Calculations on Sr5CaTe6 (C2/m) with r2SCAN+rVV10 yield a m*_DOS (electrons) of 0.91 m_e, an electron effective density of states (Nc) at 300 K of 2.2e+19 cm^-3, a ΔE to next CB of 0.46 eV, a hole effective mass mp* of 0.65 m_e, a m*_DOS,h of 1.2 m_e and an effective density of states for holes at T = 300 K of 3.5e+19 cm^-3.
With r2SCAN+rVV10, we obtain for AgGaCl4 (silver gallium chloride) (I-4) a m*_DOS (electrons) of 0.47 m_e, an electron effective density of states (Nc) at 300 K of 8e+18 cm^-3, a ΔE to next CB of 2.08 eV, a hole effective mass mp* of 9.5 m_e, a m*_DOS,h of 14 m_e and an effective density of states for holes at T = 300 K of 1.3e+21 cm^-3.
Calculations on WFeSi (tungsten iron silicide) (F-43m) with r2SCAN yield a m*_DOS (electrons) of 0.35 m_e, an electron effective density of states (Nc) at 300 K of 5.1e+18 cm^-3, a ΔE to next CB of 1.42 eV, a hole effective mass mp* of 0.93 m_e, a m*_DOS,h of 4.1 m_e and an effective density of states for holes at T = 300 K of 2.1e+20 cm^-3.
With r2SCAN+rVV10, we obtain for C24H36N2O6 (P-1) a m*_DOS (electrons) of 5.3 m_e, an electron effective density of states (Nc) at 300 K of 3.1e+20 cm^-3, a ΔE to next CB of 0.00 eV, a hole effective mass mp* of 7.1 m_e, a m*_DOS,h of 9.6 m_e and an effective density of states for holes at T = 300 K of 7.5e+20 cm^-3.
Calculations on TlSr2Nb3O10 (thallium strontium niobium oxide) (P4/mmm) with r2SCAN yield a m*_DOS (electrons) of 0.89 m_e, an electron effective density of states (Nc) at 300 K of 2.1e+19 cm^-3, a ΔE to next CB of 0.49 eV, a hole effective mass mp* of 2.3 m_e, a m*_DOS,h of 4.8 m_e and an effective density of states for holes at T = 300 K of 2.6e+20 cm^-3.
Calculations on Cu2AgPSe4 (I-42m) with r2SCAN yield a m*_DOS (electrons) of 0.10 m_e, an electron effective density of states (Nc) at 300 K of 8.4e+17 cm^-3, a ΔE to next CB of 0.98 eV, a hole effective mass mp* of 0.55 m_e, a m*_DOS,h of 0.72 m_e and an effective density of states for holes at T = 300 K of 1.5e+19 cm^-3.
Calculations on AgF (silver fluoride) (P63/mcm) with r2SCAN yield a m*_DOS (electrons) of 0.86 m_e, an electron effective density of states (Nc) at 300 K of 2e+19 cm^-3, a ΔE to next CB of 4.18 eV, a hole effective mass mp* of 3.9 m_e, a m*_DOS,h of 10 m_e and an effective density of states for holes at T = 300 K of 8.2e+20 cm^-3.
Calculations on NaOCN (R3m) with r2SCAN yield a m*_DOS (electrons) of 0.66 m_e, an electron effective density of states (Nc) at 300 K of 1.3e+19 cm^-3, a ΔE to next CB of 3.59 eV, a hole effective mass mp* of 3.9 m_e, a m*_DOS,h of 6.4 m_e and an effective density of states for holes at T = 300 K of 4e+20 cm^-3.
Calculations on Cs2NpS2Cl2 (I4/mmm) with r2SCAN+rVV10 yield a m*_DOS (electrons) of 4.1 m_e, an electron effective density of states (Nc) at 300 K of 2.1e+20 cm^-3, a splitting between the lowest CB and the next like-spin CB of 0.00 eV, a hole effective mass mp* of 1.5 m_e, a m*_DOS,h of 3.1 m_e and an effective density of states for holes at T = 300 K of 1.3e+20 cm^-3.
With r2SCAN, we obtain for Ca3CrN4 (Pmn21) a m*_DOS (electrons) of 5.9 m_e, an electron effective density of states (Nc) at 300 K of 3.6e+20 cm^-3, a ΔE to next CB of 0.00 eV, a hole effective mass mp* of 3.4 m_e, a m*_DOS,h of 3.9 m_e and an effective density of states for holes at T = 300 K of 1.9e+20 cm^-3.
With r2SCAN+rVV10, we obtain for K3PrAc2Se6 (potassium praseodymium actinium selenide) (C2/m) a m*_DOS (electrons) of 1.1 m_e, an electron effective density of states (Nc) at 300 K of 2.9e+19 cm^-3, a ΔE to next CB of 0.36 eV, a hole effective mass mp* of 1.5 m_e, a m*_DOS,h of 2.0 m_e and an effective density of states for holes at T = 300 K of 7e+19 cm^-3.
With r2SCAN, we obtain for LuRb2Si4O10F (P21/m) a m*_DOS (electrons) of 0.49 m_e, an electron effective density of states (Nc) at 300 K of 8.6e+18 cm^-3, a ΔE to next CB of 1.24 eV, a hole effective mass mp* of 38 m_e, a m*_DOS,h of 17 m_e and an effective density of states for holes at T = 300 K of 1.7e+21 cm^-3.
With r2SCAN+rVV10, we obtain for Cs2NaCmBr6 (Fm-3m) a m*_DOS (electrons) of 19 m_e, an electron effective density of states (Nc) at 300 K of 2.1e+21 cm^-3, a splitting between the lowest CB and the next like-spin CB of 0.12 eV, an absolute energy difference between the majority- and minority-spin conduction band edges of 0.96 eV, a hole effective mass mp* of 2.5 m_e and a m*_DOS,h of 4.1 m_e.
Calculations on CsTlZnBr4 (cesium thallium zinc bromide) (P21/m) with r2SCAN+rVV10 yield a m*_DOS (electrons) of 1.3 m_e, an electron effective density of states (Nc) at 300 K of 3.8e+19 cm^-3, a ΔE to next CB of 0.13 eV, a hole effective mass mp* of 1.3 m_e, a m*_DOS,h of 1.5 m_e and an effective density of states for holes at T = 300 K of 4.8e+19 cm^-3.
Calculations on C11H14N2O2 (C2/c) with r2SCAN+rVV10 yield a m*_DOS (electrons) of 9.5 m_e, an electron effective density of states (Nc) at 300 K of 7.3e+20 cm^-3, a ΔE to next CB of 0.00 eV, a hole effective mass mp* of 15 m_e, a m*_DOS,h of 12 m_e and an effective density of states for holes at T = 300 K of 1.1e+21 cm^-3.
With r2SCAN, we obtain for Sr2PbSnO6 (strontium lead tin oxide) (P21/c) a m*_DOS (electrons) of 0.50 m_e, an electron effective density of states (Nc) at 300 K of 9e+18 cm^-3, a ΔE to next CB of 2.03 eV, a hole effective mass mp* of 2.6 m_e, a m*_DOS,h of 4.0 m_e and an effective density of states for holes at T = 300 K of 2e+20 cm^-3.
With r2SCAN+rVV10, we obtain for C16H17NO4 (P21) a m*_DOS (electrons) of 13 m_e, an electron effective density of states (Nc) at 300 K of 1.2e+21 cm^-3, a ΔE to next CB of 0.00 eV, a m*_DOS,h of 19 m_e, an effective density of states for holes at T = 300 K of 2.1e+21 cm^-3 and a VB1–VB2 splitting of 0.00 eV.
With r2SCAN+rVV10, we obtain for BiAuS2 (Cm) a m*_DOS (electrons) of 0.49 m_e, an electron effective density of states (Nc) at 300 K of 8.6e+18 cm^-3, a ΔE to next CB of 0.91 eV, a hole effective mass mp* of 0.61 m_e, a m*_DOS,h of 2.2 m_e and an effective density of states for holes at T = 300 K of 8.2e+19 cm^-3.
Calculations on Cu2InAlTe4 (I-4) with r2SCAN+rVV10 yield a m*_DOS (electrons) of 0.25 m_e, an electron effective density of states (Nc) at 300 K of 3.1e+18 cm^-3, a ΔE to next CB of 0.67 eV, a hole effective mass mp* of 0.53 m_e, a m*_DOS,h of 1.4 m_e and an effective density of states for holes at T = 300 K of 4.2e+19 cm^-3.
Calculations on Tl3Tb2HoTe6 (C2/m) with r2SCAN+rVV10 yield a m*_DOS (electrons) of 2.9 m_e, an electron effective density of states (Nc) at 300 K of 1.3e+20 cm^-3, a ΔE to next CB of 0.19 eV, a hole effective mass mp* of 0.22 m_e, a m*_DOS,h of 0.22 m_e and an effective density of states for holes at T = 300 K of 2.5e+18 cm^-3.
With r2SCAN, we obtain for NaIrPbH6 (F-43m) a m*_DOS (electrons) of 1.1 m_e, an electron effective density of states (Nc) at 300 K of 2.7e+19 cm^-3, a ΔE to next CB of 2.95 eV, a hole effective mass mp* of 1.8 m_e, a m*_DOS,h of 7.6 m_e and an effective density of states for holes at T = 300 K of 5.2e+20 cm^-3.
Calculations on CsRb2CrF6 (cesium rubidium chromium fluoride) (P-1) with r2SCAN+U yield a m*_DOS (electrons) of 5.1 m_e, an electron effective density of states (Nc) at 300 K of 2.9e+20 cm^-3, a splitting between the lowest CB and the next like-spin CB of 0.00 eV, an absolute energy difference between the majority- and minority-spin conduction band edges of 0.62 eV, a m*_DOS,h of 26 m_e and an effective density of states for holes at T = 300 K of 3.3e+21 cm^-3.
With r2SCAN, we obtain for NaLiPbO3 (sodium lithium lead oxide) (C2/m) a m*_DOS (electrons) of 0.37 m_e, an electron effective density of states (Nc) at 300 K of 5.5e+18 cm^-3, a ΔE to next CB of 2.48 eV, a hole effective mass mp* of 3.8 m_e, a m*_DOS,h of 5.8 m_e and an effective density of states for holes at T = 300 K of 3.5e+20 cm^-3.
With r2SCAN, we obtain for the Ca-Mn-Bi compound CaMn2Bi2 (P21/m) a m*_DOS (electrons) of 1.4 m_e, an electron effective density of states (Nc) at 300 K of 4.3e+19 cm^-3, a splitting between the lowest CB and the next like-spin CB of 0.08 eV, a hole effective mass mp* of 0.50 m_e, a m*_DOS,h of 1.6 m_e and an effective density of states for holes at T = 300 K of 5.1e+19 cm^-3.